Calculated properties

Within r2SCAN, CaGe3Y in Immm is found to have a formation enthalpy of -0.7 eV per atom. Within r2SCAN+rVV10, cesium hexachlorogermanate in Fm-3m is found to have a formation enthalpy of -1.7 eV per atom. As measured, Cs2GeCl6 (Fm-3m) has a formation enthalpy of -1451 kJ/mol (single crystal, 298 K). Within r2SCAN, tetragonal LaOCl in P4/nmm is found to have a formation enthalpy of -3.5 eV per atom. In the lab, LaOCl (P4/nmm) shows a formation enthalpy of -1011 kJ/mol. BaNaPtSr in P3m1 was studied in r2SCAN+rVV10, where its formation enthalpy equals -0.4 eV per atom. Within r2SCAN, PPtTb in P-6m2 is found to have a formation enthalpy of -1.5 eV per atom. Within r2SCAN, Pd3Ra2Tl in Cm is found to have a formation enthalpy of -0.4 eV per atom. Within r2SCAN, C2NiNp2 in I4/mmm is found to have a formation enthalpy of -0.3 eV per atom. NiPZn in Pnma was studied in r2SCAN, where its formation enthalpy equals -0.3 eV per atom. BCaO4Sc in Pnma was studied in r2SCAN, where its formation enthalpy equals -3.4 eV per atom. Within r2SCAN, As4P2PbPt4 in Cc is found to have a formation enthalpy of -0.6 eV per atom. cesium sulfide in P-3m1 was studied in HSE06+D3, where its formation enthalpy equals -1.1 eV per atom. In experiments on Cs2S (Pnma), the formation enthalpy is -339 kJ/mol (298 K). Within r2SCAN, NdMgNi2 in Pmma is found to have a formation enthalpy of -0.2 eV per atom. Within r2SCAN, YZrNi2 in Pmn21 is found to have a formation enthalpy of -0.4 eV per atom. Al3P2S2Tl in Amm2 was studied in rev-vdW-DF2, where its formation enthalpy equals -0.8 eV per atom. Within r2SCAN+rVV10, As2BiO8Tl in I-4 is found to have a formation enthalpy of -1.3 eV per atom. Within r2SCAN, U2OsAl3 in P63/mmc is found to have a formation enthalpy of -0.4 eV per atom.